Computed values

CuSnBi in P6_3mc, No. 186 by DFT-HSE06 -> softest optical mode frequency at q = 0 (negative if unstable) 31.19 cm⁻¹